DFT results

With r2SCAN, we obtain for ZnTi3C (Pm-3m, #221) a reflectance (450 nm) of 51 %, a reflectance (550 nm) of 57 %, a reflectance (633 nm) of 54 % and a reflectance (650 nm) of 55 %. Calculations on Fe8Mn (I4/mmm, #139) with r2SCAN yield a reflectance (450 nm) of 54 %, a reflectance (550 nm) of 59 %, a reflectance (633 nm) of 60 % and a reflectance (650 nm) of 60 %. With r2SCAN, we obtain for Al2Cu15La2 (R-3m, #166) a reflectance (450 nm) of 55 %, a reflectance (550 nm) of 61 %, a reflectance (633 nm) of 68 % and a reflectance (650 nm) of 70 %. Calculations on AlPd3Ca2Si4 (P-4m2, #115) with r2SCAN yield a reflectance (450 nm) of 33 %, a reflectance (550 nm) of 50 %, a reflectance (633 nm) of 61 % and a reflectance (650 nm) of 63 %. Calculations on Ca2La3Ni2 (C2/m) with r2SCAN yield a reflectance (450 nm) of 54 %, a reflectance (550 nm) of 56 %, a reflectance (633 nm) of 58 % and a reflectance (650 nm) of 59 %. With r2SCAN, we obtain for InCoHf2 (C2/m, #12) a reflectance (450 nm) of 46 %, a reflectance (550 nm) of 48 %, a reflectance (633 nm) of 53 % and a reflectance (650 nm) of 54 %. Calculations on Al3Co2Mg (P4/mmm, #123) with r2SCAN yield a reflectance (450 nm) of 52 %, a reflectance (550 nm) of 54 %, a reflectance (633 nm) of 58 % and a reflectance (650 nm) of 57 %. Calculations on Au2Mg4Ca (P42/mnm, #136) with r2SCAN yield a reflectance (450 nm) of 76 %, a reflectance (550 nm) of 78 %, a reflectance (633 nm) of 78 % and a reflectance (650 nm) of 79 %. With r2SCAN, we obtain for Rh6TiSc (P4/mmm, #123) a reflectance (450 nm) of 57 %, a reflectance (550 nm) of 66 %, a reflectance (633 nm) of 66 % and a reflectance (650 nm) of 67 %. With r2SCAN, we obtain for Al4Ag (I4/mmm, #139) a reflectance (450 nm) of 86 %, a reflectance (550 nm) of 82 %, a reflectance (633 nm) of 80 % and a reflectance (650 nm) of 80 %. With r2SCAN, we obtain for Ga3MgY2 (Fmmm, #69) a reflectance (450 nm) of 54 %, a reflectance (550 nm) of 53 %, a reflectance (633 nm) of 52 % and a reflectance (650 nm) of 51 %. With r2SCAN, we obtain for AlAuPd (Cmcm, #63) a reflectance (450 nm) of 37 %, a reflectance (550 nm) of 66 %, a reflectance (633 nm) of 80 % and a reflectance (650 nm) of 81 %. Calculations on Cu2PtPd (Fm-3m, #225) with r2SCAN yield a reflectance (450 nm) of 57 %, a reflectance (550 nm) of 62 %, a reflectance (633 nm) of 64 % and a reflectance (650 nm) of 64 %. Calculations on CrMo3Ta4 (P4/mmm, #123) with r2SCAN yield a reflectance (450 nm) of 51 %, a reflectance (550 nm) of 50 %, a reflectance (633 nm) of 53 % and a reflectance (650 nm) of 54 %. With r2SCAN+rVV10, we obtain for SnSrRbSe3 (Cmcm, #63) a reflectance (450 nm) of 16 %, a reflectance (550 nm) of 14 %, a reflectance (633 nm) of 14 % and a reflectance (650 nm) of 14 %. With r2SCAN, we obtain for InZn2MgSr (Imm2, #44) a reflectance (450 nm) of 56 %, a reflectance (550 nm) of 61 %, a reflectance (633 nm) of 57 % and a reflectance (650 nm) of 57 %.